DFT results

At the GGA-PBEsol level, monoclinic Fr2Na3Br5 [C2/m, monoclinic] shows a formation energy of -1.7 eV per atom.